Q: What does RPBE on r²SCAN geometries give for As on Ru's site at the coherent twin boundary on (111) in Ru (space group Fm-3m, #225) (remark: not checked against measurements; the reference site may not be converged)?
A: The ΔE_seg (site adjacent to the fault plane, nearest position, negative = segregation favored) is 0.203 eV and the minimum segregation energy among sites near the fault, negative if attractive is -0.006 eV.

Q: What does RPBE on r²SCAN geometries give for Ge on Cu's site at the coherent twin boundary on (111) in Cu (space group Fm-3m, #225) (remark: not checked against measurements)?
A: The ΔE_seg (site adjacent to the fault plane, nearest position, negative = segregation favored) is -0.051 eV.

Q: What does HSE06 on r²SCAN geometries (VASP) give for Hf on Si's site at the single Shockley stacking fault (3,1) on (0001) in SiC (space group P63mc, #186) (4H polytype, Zhdanov notation read towards the Si face, charge state 0) (remark: not checked against measurements)?
A: The segregation energy at the site closest to the fault plane (relative to the bulk cubic site, negative if bound) is 0.209 eV and the segregation energy E_seg from the bulk cubic (k) site to the most favourable site near the fault (negative for binding) is -0.011 eV.

Q: What does BEEF-vdW on rescaled rev-vdW-DF2 geometries give for C in place of one Al atom in the top plane of the Al/Ni-terminated NiAl(110) surface (C relaxes off the site) (remark: the same calculation in rev-vdW-DF2 missed its lab check on pure metals; reference state: metastable, as a structure with a displaced host atom lies lower)?
A: The solute segregation energy (zero at the corresponding site 4.2 Å deep, negative where this site is more stable) is -0.82 eV.

Task: estimate the rev-vdW-DF2 result for B in place of one Si atom 3.0 Å below the Co/Si-terminated CoSi(100) surface (remark: this method missed its lab check on pure metals).
Answer: solute segregation energy (zero at the corresponding site 4.4 Å deep, negative where this site is more stable) 0.01 eV

Q: What does PBEsol on rescaled r²SCAN geometries (VASP) give for Sb on Si's site at the extrinsic stacking fault on (111) in Si (space group Fd-3m, #227) (charge state +1) (remark: not checked against measurements)?
A: The ΔE_seg (site adjacent to the fault plane, nearest position, negative = segregation favored) is 0.001 eV and the minimum segregation energy among sites near the fault, negative if attractive is -0.048 eV.